Compound, Symmetry, System, Functional, Calculated band gap [eV]
Sn2O3, P2_1/c, (001) in-plane biaxial strain of -0.75%, r2SCAN+D3(BJ), 1.6
Ti2SiMoC4, P3m1, -, mBEEF, 0.0
Ca6SSe5, C2/m, -, evGW@r2SCAN, 4.4
Pd3In, Pmm2, lattice parameters set to Pd3Ag values, LDA, 0.0
MoIr7, Fm-3m, -, HSE06, 0.0
Au2ZnSnTe4, I-42m, lattice parameters set to Ag2ZnSnTe4 values, HSE06, 0.0
NaTl2NbSe4, I-42m, -, DD-RSH-CAM, 2.6
ordered Si0.5Sn0.5, Pnnm, -, revPBE0, 1.5